PET-OMat-S+D3(BJ) (machine-learned potential) gives Y₂O₂Se in P-3m1, no. 164 a volume of 17.1 Å³/atom.
PBE+U gives VCuOTe in P4/nmm, no. 129 a density of states within about 0.2 eV of the Fermi level of 0.266 states/eV per atom, a spin polarisation near the Fermi level of 57.21 % and a largest spin moment on one atom of 2.024 μB.
r2SCAN predicts that MoZrHfN₃ in Imm2, no. 44 has a calculated band gap of 0.00 eV.
r2SCAN predicts that YScV2O6 in P-3m1 (spins ferromagnetic) has a net magnetic moment of 0.40 μB/atom.